Calculated properties

Formula  Symmetry  Case  Theory  Result
WMo3Te8  Pmm2  +1% biaxial strain in the (010) plane  r²SCAN+rVV10  E(ε) − E(0) 2.398 meV atom⁻¹; mean biaxial stress (tension positive) 1.507 GPa
NiCoIrSi6  I4mm, #107  (001) biaxial strain, ε = -3%  PET-MAD-S 1.6 (machine-learned potential)  E(ε) − E(0) 12.29 meV atom⁻¹; mean biaxial stress (tension positive) -4.848 GPa
Ga2Tl2SeTe3  Fmm2, #42  (100) biaxial strain, ε = -1%  DFT-LDA  E(ε) − E(0) 1.093 meV atom⁻¹; mean biaxial stress (tension positive) -0.641 GPa
Pb2SSe  P4/mmm, #123  +2% [001] uniaxial strain  MACE-MPA-0 (machine-learned potential)  E(ε) − E(0) 3.305 meV atom⁻¹; applied uniaxial stress (σ > 0 for tension) 1.766 GPa